compound  system  theory  remark  result
amorphous In-Ga-Zn-O (In:Ga:Zn = 1:1:2)  O atom (bonded to 1 In, 1 Ga and 1 Zn; 2.75 Å from the defect) at an O vacancy holding one H (charge +1; as H on metal; the missing O was bonded to 2 Ga and 1 Zn; nearest metals Ga at 1.8 Å, Zn at 2.2 Å, Ga at 2.9 Å, Zn at 3.1 Å and Zn at 3.2 Å)  LAK on r2SCAN geometries  such values missed their lab check; a learned potential made the glass; includes a lasting rearrangement of the glass  quadrupole coupling C_Q of ¹⁷O 5.50 MHz
amorphous In-Ga-Zn-O (In:Ga:Zn = 3:1:2)  O atom (bonded to 2 In and 1 Ga; 3.99 Å from the defect) at interstitial H (charge -1; as a hydroxyl; nearest metals Ga at 2.3 Å, Zn at 2.6 Å, In at 2.7 Å, Ga at 2.8 Å and In at 2.8 Å)  r2SCAN meta-GGA  such values missed their lab check; a learned potential made the glass; it may ionize in a larger cell; metals trap two of the electrons, and in HSE06 such forms are almost never as stable as charge +1  quadrupole coupling C_Q of ¹⁷O 4.01 MHz; field-gradient asymmetry η 0.44
non-crystalline In-Ga oxide of metal composition In:Ga = 1:2  O atom (bonded to 1 In and 3 Ga; 2.74 Å from the defect) at an O vacancy holding one H (charge +1; as H on metal; the missing O was bonded to 1 In and 2 Ga; nearest metals Ga at 1.9 Å, In at 2.3 Å, Ga at 2.5 Å, Ga at 2.8 Å and Ga at 3.5 Å)  HSE06 on r2SCAN geometries  such values missed their lab check; a learned potential made the glass  quadrupole coupling C_Q of ¹⁷O 1.89 MHz
non-crystalline In-Ga oxide of metal composition In:Ga = 3:1  O atom (bonded to 2 In and 1 Ga at 1.90 to 2.10 Å), defect-free, melt-quenched sample 6  HSE06 on r2SCAN geometries  such values missed their lab check; a learned potential made the glass  quadrupole coupling C_Q of ¹⁷O 5.50 MHz
amorphous In-Ga-Zn-O (In:Ga:Zn = 2:3:1)  O atom (bonded to 1 In and 3 Ga; 3.67 Å from the defect) at an O vacancy (charge +2; the missing O was bonded to 2 In, 1 Ga and 1 Zn; nearest metals In at 2.1 Å, Ga at 2.2 Å, In at 2.3 Å, Zn at 2.6 Å and In at 3.2 Å)  HSE06 on r2SCAN geometries  such values missed their lab check; a learned potential made the glass  quadrupole coupling C_Q of ¹⁷O 2.11 MHz
non-crystalline In-Zn oxide of metal composition In:Zn = 2:1  O atom (bonded to 3 In and 1 Zn; 3.62 Å from the defect) at an O vacancy holding two H (charge 0; as two H on metals; the missing O was bonded to 4 In; nearest metals In at 1.7 Å, In at 2.4 Å, In at 2.4 Å, In at 2.8 Å and Zn at 3.7 Å)  r2SCAN meta-GGA  such values missed their lab check; a learned potential made the glass; includes a lasting rearrangement of the glass  quadrupole coupling C_Q of ¹⁷O -2.09 MHz; field-gradient asymmetry η 0.82
non-crystalline In-Ga oxide of metal composition In:Ga = 2:1  O atom (bonded to 3 In at 2.00 to 2.04 Å), defect-free, melt-quenched sample 8  HSE06 on r2SCAN geometries  such values missed their lab check; a learned potential made the glass  quadrupole coupling C_Q of ¹⁷O 5.38 MHz
amorphous In-Ga-Zn oxide (In:Ga:Zn = 2:1:1)  O atom (bonded to 2 In and 1 Ga; 3.75 Å from the defect) at interstitial H (charge -1; as a hydroxyl; nearest metals Zn at 2.6 Å, Ga at 2.7 Å, In at 2.7 Å, In at 2.7 Å and Zn at 3.1 Å)  HSE06 on r2SCAN geometries  such values missed their lab check; a learned potential made the glass; it may ionize in a larger cell; metals trap two of the electrons, and in HSE06 such forms are almost never as stable as charge +1  quadrupole coupling C_Q of ¹⁷O 5.21 MHz
non-crystalline In-Zn oxide of metal composition In:Zn = 1:3  O atom (neighbours In at 2.16 Å (which has 5 O), In at 2.21 Å (5 O), In at 2.32 Å (5 O), Zn at 2.48 Å (5 O); 1.65 Å from the defect) at an O vacancy (charge +2; the missing O was bonded to 3 In and 1 Zn; nearest metals In at 2.0 Å, Zn at 2.3 Å, In at 2.4 Å, In at 2.7 Å and In at 3.5 Å)  LAK on r2SCAN geometries  such values missed their lab check; a learned potential made the glass; includes a lasting rearrangement of the glass  quadrupole coupling C_Q of ¹⁷O -2.30 MHz; field-gradient asymmetry η 0.19
amorphous InGaZnO4 (cooled at 270 K/ps)  O atom (bonded to 2 In and 2 Zn; 3.38 Å from the defect) at an O vacancy holding one H (charge -1; as H on metal; the missing O was bonded to 1 In, 1 Ga and 2 Zn; nearest metals Ga at 1.7 Å, Zn at 1.9 Å, In at 2.1 Å, Zn at 2.2 Å and Zn at 3.4 Å)  HSE06 on r2SCAN geometries  such values missed their lab check; a learned potential made the glass; metals trap two of the electrons, and in HSE06 such forms are almost never as stable as charge +1  quadrupole coupling C_Q of ¹⁷O 2.16 MHz
amorphous In-Ga-Zn-O (In:Ga:Zn = 5:1:6)  O atom (bonded to 1 In and 3 Zn; to 2 In and 2 Zn without the defect; 2.36 Å from the defect) at an O vacancy holding one H (charge -1; as H on metal; the missing O was bonded to 4 Zn; nearest metals Zn at 1.8 Å, Zn at 1.9 Å, Zn at 2.1 Å, Zn at 2.1 Å and Ga at 3.5 Å)  HSE06 on r2SCAN geometries  such values missed their lab check; a learned potential made the glass; it may ionize in a larger cell; metals trap two of the electrons, and in HSE06 such forms are almost never as stable as charge +1  quadrupole coupling C_Q of ¹⁷O 1.00 MHz
non-crystalline Ga-Zn oxide of metal composition Ga:Zn = 5:1  O atom (bonded to 3 Ga; 3.70 Å from the defect) at interstitial H (charge +1; as a hydroxyl; nearest metals Ga at 2.4 Å, Ga at 2.4 Å, Ga at 2.6 Å, Zn at 2.7 Å and Zn at 3.1 Å)  r2SCAN meta-GGA  such values missed their lab check; a learned potential made the glass; the sign means little, as η is near 1  quadrupole coupling C_Q of ¹⁷O 3.53 MHz; field-gradient asymmetry η 0.93
amorphous In-Ga oxide (In:Ga = 1:1)  O atom (neighbours Ga at 1.84 Å (which has 4 O), Ga at 1.88 Å (3 O), In at 2.17 Å (6 O); 2.49 Å from the defect) at an O vacancy (charge 0; the missing O was bonded to 1 In and 2 Ga; nearest metals Ga at 1.5 Å, In at 1.6 Å, Ga at 2.6 Å, Ga at 3.3 Å and In at 3.4 Å)  r2SCAN meta-GGA  such values missed their lab check; a learned potential made the glass  quadrupole coupling C_Q of ¹⁷O 6.07 MHz; field-gradient asymmetry η 0.14
non-crystalline In-Ga oxide of metal composition In:Ga = 1:5  O atom (bonded to 1 In and 2 Ga; 2.89 Å from the defect) at interstitial H (charge -1; as a hydroxyl; nearest metals Ga at 2.5 Å, Ga at 2.6 Å, Ga at 2.8 Å, Ga at 3.0 Å and Ga at 3.2 Å)  r2SCAN meta-GGA  such values missed their lab check; a learned potential made the glass; metals trap two of the electrons, and in HSE06 such forms are almost never as stable as charge +1; includes a lasting rearrangement of the glass  quadrupole coupling C_Q of ¹⁷O -4.80 MHz; field-gradient asymmetry η 0.74
amorphous In-Ga-Zn oxide (In:Ga:Zn = 2:1:3)  O atom (bonded to 3 In and 1 Zn; 3.77 Å from the defect) at an O vacancy holding one H (charge -1; as H on metal; the missing O was bonded to 2 In and 2 Zn; nearest metals Zn at 1.8 Å, Zn at 1.9 Å, In at 2.4 Å, In at 3.1 Å and Zn at 3.5 Å)  LAK on r2SCAN geometries  such values missed their lab check; a learned potential made the glass; the structure isn't a minimum in HSE06; it may ionize in a larger cell; metals trap two of the electrons, and in HSE06 such forms are almost never as stable as charge +1  quadrupole coupling C_Q of ¹⁷O 2.53 MHz
amorphous In-Ga-Zn-O (In:Ga:Zn = 3:1:1)  O atom (bonded to 3 In and 1 Ga; 2.96 Å from the defect) at an O vacancy (charge 0; the missing O was bonded to 4 In; nearest metals In at 1.8 Å, In at 1.9 Å, In at 2.3 Å, In at 2.8 Å and Zn at 3.8 Å)  HSE06 on r2SCAN geometries  such values missed their lab check; a learned potential made the glass; the structure isn't a minimum in HSE06; includes a lasting rearrangement of the glass; the sign means little, as η is near 1  quadrupole coupling C_Q of ¹⁷O -3.18 MHz
non-crystalline Ga-Zn oxide of metal composition Ga:Zn = 2:1  O atom (bonded to 2 Ga and 1 Zn; 3.94 Å from the defect) at an O vacancy (charge +2; the missing O was bonded to 2 Ga and 1 Zn; nearest metals Zn at 1.8 Å, Ga at 2.1 Å, Ga at 2.6 Å, Zn at 3.0 Å and Ga at 3.3 Å)  r2SCAN meta-GGA  such values missed their lab check; a learned potential made the glass  quadrupole coupling C_Q of ¹⁷O 3.99 MHz; field-gradient asymmetry η 0.27
non-crystalline Ga-Zn oxide of metal composition Ga:Zn = 1:5  O atom (bonded to 4 Zn; 3.10 Å from the defect) at an O vacancy (charge +2; the missing O was bonded to 4 Zn; nearest metals Zn at 2.3 Å, Zn at 2.4 Å, Zn at 2.6 Å, Zn at 3.3 Å and Zn at 3.4 Å)  LAK on r2SCAN geometries  such values missed their lab check; a learned potential made the glass  quadrupole coupling C_Q of ¹⁷O -1.26 MHz
amorphous In-Ga-Zn-O (In:Ga:Zn = 10:1:1)  O atom (neighbours In at 2.09 Å (which has 5 O), In at 2.18 Å (5 O), In at 2.25 Å (5 O), In at 2.35 Å (5 O); 2.8 Å from the defect) at interstitial H (charge -1; as H on metal; nearest metals In at 1.9 Å, In at 2.2 Å, Ga at 2.9 Å, Zn at 2.9 Å and In at 3.1 Å)  HSE06 on r2SCAN geometries  such values missed their lab check; a learned potential made the glass; usually not the lowest form at this charge  quadrupole coupling C_Q of ¹⁷O 2.31 MHz; field-gradient asymmetry η 0.78
amorphous Ga-Zn oxide (Ga:Zn = 1:2)  O atom (bonded to 1 Ga and 2 Zn; 2.97 Å from the defect) at interstitial H (charge -1; as a hydroxyl; nearest metals Ga at 2.4 Å, Zn at 2.4 Å, Zn at 2.5 Å, Zn at 2.6 Å and Zn at 2.7 Å)  r2SCAN meta-GGA  such values missed their lab check; a learned potential made the glass; metals trap two of the electrons, and in HSE06 such forms are almost never as stable as charge +1  quadrupole coupling C_Q of ¹⁷O 2.65 MHz; field-gradient asymmetry η 0.77
amorphous In-Ga-Zn oxide (In:Ga:Zn = 1:3:2)  O atom (bonded to 1 Ga and 2 Zn; 3.01 Å from the defect) at interstitial H (charge +1; as a hydroxyl; nearest metals Zn at 2.4 Å, In at 2.5 Å, Zn at 2.6 Å, Ga at 2.8 Å and Zn at 3.5 Å)  LAK on r2SCAN geometries  such values missed their lab check; a learned potential made the glass  quadrupole coupling C_Q of ¹⁷O 4.35 MHz
non-crystalline In-Zn oxide of metal composition In:Zn = 1:5  O atom (bonded to 5 Zn at 2.02 to 2.16 Å), defect-free, melt-quenched sample 5  HSE06 on r2SCAN geometries  such values missed their lab check; a learned potential made the glass  quadrupole coupling C_Q of ¹⁷O 2.34 MHz
non-crystalline In-Zn oxide of metal composition In:Zn = 5:1  O atom (bonded to 2 In and 1 Zn at 1.98 to 2.15 Å), defect-free, melt-quenched sample 3  r2SCAN meta-GGA  such values missed their lab check; a learned potential made the glass  quadrupole coupling C_Q of ¹⁷O 2.77 MHz; field-gradient asymmetry η 0.39
amorphous In-Ga-Zn-O (In:Ga:Zn = 1:3:6)  O atom (bonded to 1 In and 2 Ga; 3.93 Å from the defect) at interstitial H (charge +1; as a hydroxyl; nearest metals Zn at 2.2 Å, Zn at 2.4 Å, Ga at 2.4 Å, In at 2.7 Å and Zn at 2.8 Å)  LAK on r2SCAN geometries  such values missed their lab check; a learned potential made the glass  quadrupole coupling C_Q of ¹⁷O 4.88 MHz